First-principles data

Compound & Symmetry & Theory & Result \\
\hline
CH6CaN2O10Re2 & P-1 & r2SCAN+rVV10 & average QTAIM charge of Ca 1.69 e; average QTAIM charge of Re 2.94 e; average QTAIM charge of C 2.06 e; average QTAIM charge of O -1.02 e; average QTAIM charge of N -1.30 e; average QTAIM charge of H 0.53 e \\
monoclinic MgGa2TeSe6 & C2/c & r2SCAN+rVV10 & average QTAIM charge of Mg 1.67 e; average QTAIM charge of Ga 1.09 e; average QTAIM charge of Te 0.93 e; average QTAIM charge of Se -0.80 e \\
triclinic K2Fe(SO4)2·2H2O & P-1 & r2SCAN+U & average QTAIM charge of K 0.90 e; average QTAIM charge of Fe 1.56 e; average QTAIM charge of H 0.63 e; average QTAIM charge of S 4.06 e; average QTAIM charge of O -1.40 e \\
Hf4ZrIn & C2/m & r2SCAN & average QTAIM charge of Hf 0.16 e; average QTAIM charge of Zr 0.49 e; average QTAIM charge of In -1.13 e \\
BaP4O11 & P21/c & r2SCAN & average QTAIM charge of Ba 1.77 e; average QTAIM charge of P 3.87 e; average QTAIM charge of O -1.57 e \\
C18H11BrN3O4Re & P-1 & r2SCAN+rVV10 & average QTAIM charge of Re 1.49 e; average QTAIM charge of C 0.35 e; average QTAIM charge of O -1.21 e; average QTAIM charge of N -1.31 e; average QTAIM charge of H 0.14 e; average QTAIM charge of Br -0.62 e \\
C5H16Cl2O9P2Zn & P-1 & r2SCAN+rVV10 & average QTAIM charge of Zn 1.48 e; average QTAIM charge of H 0.26 e; average QTAIM charge of C 0.00 e; average QTAIM charge of P 3.66 e; average QTAIM charge of O -1.40 e; average QTAIM charge of Cl -0.22 e \\
rhombohedral BaSn2Bi2 & R-3m & r2SCAN+rVV10 & average QTAIM charge of Ba 1.23 e; average QTAIM charge of Sn 0.25 e; average QTAIM charge of Bi -0.86 e \\
RbLi2Au2Sb2 & R-3m & r2SCAN+rVV10 & average QTAIM charge of Rb 0.76 e; average QTAIM charge of Li 0.87 e; average QTAIM charge of Au -0.87 e; average QTAIM charge of Sb -0.38 e \\
rhombohedral RbAmO2 & R-3m & r2SCAN & average QTAIM charge of Rb 0.80 e; average QTAIM charge of Am 1.96 e; average QTAIM charge of O -1.38 e \\
Sc3HfGeSi7 & Pmm2 & r2SCAN & average QTAIM charge of Sc 1.48 e; average QTAIM charge of Hf 1.48 e; average QTAIM charge of Ge -1.05 e; average QTAIM charge of Si -0.69 e \\
monoclinic Cr3NiAs4 & P2/m & r2SCAN & average QTAIM charge of Cr 0.96 e; average QTAIM charge of Ni 0.23 e; average QTAIM charge of As -0.78 e \\
tetragonal ZrTiGa2 & P4/mmm & r2SCAN & average QTAIM charge of Zr 1.00 e; average QTAIM charge of Ti 0.96 e; average QTAIM charge of Ga -0.98 e \\
triclinic C10H6F2N4 & P-1 & r2SCAN+rVV10 & average QTAIM charge of C 0.53 e; average QTAIM charge of H 0.19 e; average QTAIM charge of N -1.28 e; average QTAIM charge of F -0.68 e \\
triclinic C13H16N2O3Pd & P-1 & r2SCAN+rVV10 & average QTAIM charge of N -1.36 e; average QTAIM charge of H 0.09 e; average QTAIM charge of Pd 0.75 e; average QTAIM charge of C 0.32 e; average QTAIM charge of O -1.21 e \\
monoclinic C14H12Cl2Cu2N6 & C2/c & r2SCAN+rVV10 & average QTAIM charge of Cu 0.75 e; average QTAIM charge of C 0.16 e; average QTAIM charge of N -0.57 e; average QTAIM charge of H 0.09 e; average QTAIM charge of Cl -0.69 e \\
cubic Sc6Ga2CN & Fm-3m & r2SCAN & average QTAIM charge of Sc 1.52 e; average QTAIM charge of Ga -2.33 e; average QTAIM charge of C -2.39 e; average QTAIM charge of N -2.06 e \\
Y3ZrSb4 & P2/c & r2SCAN+rVV10 & average QTAIM charge of Y 1.70 e; average QTAIM charge of Zr 1.59 e; average QTAIM charge of Sb -1.67 e \\
Ag2CO3 & C2/c & r2SCAN+rVV10 & average QTAIM charge of Ag 0.67 e; average QTAIM charge of C 2.35 e; average QTAIM charge of O -1.23 e \\
triclinic Zn2Ga5Al4 & P-1 & r2SCAN & average QTAIM charge of Zn -0.20 e; average QTAIM charge of Ga -0.37 e; average QTAIM charge of Al 0.56 e \\
tetragonal Cu12AuGa3 & P4/mmm & r2SCAN & average QTAIM charge of Cu -0.01 e; average QTAIM charge of Au -0.60 e; average QTAIM charge of Ga 0.25 e \\
rhombohedral Rb4Ce3PuSe8 & R-3m & r2SCAN+rVV10 & average QTAIM charge of Rb 0.79 e; average QTAIM charge of Ce 1.82 e; average QTAIM charge of Pu 1.76 e; average QTAIM charge of Se -1.30 e \\
Y3AgC & Pnma & r2SCAN & average QTAIM charge of Y 1.49 e; average QTAIM charge of Ag -2.04 e; average QTAIM charge of C -2.42 e \\
orthorhombic Y3RhIr2ZnIn2 & Amm2 & r2SCAN & average QTAIM charge of Y 1.70 e; average QTAIM charge of Rh -1.32 e; average QTAIM charge of Ir -1.93 e; average QTAIM charge of Zn -0.06 e; average QTAIM charge of In 0.07 e \\